First-principles data

Compound & Space group & System & Functional & Calculated energy gap [eV] \\
\hline
HfZrAg & P4/mmm & (110) surface plane, 4.5 Å film & MS0 & 0.0 \\
SrScAgSeTe$_2$ & Cmcm & (010) surface plane, 14.1 Å film & HSE06 & 1.4 \\
Zr2IrPtSi2 & Pmn21 & - & HSE06 & 0.0 \\
Sc$_3$HfPd$_4$ & R$\bar{3}$m & (11$\bar{2}$0) surface plane, 6.9 Å film & r²SCAN & 0.0 \\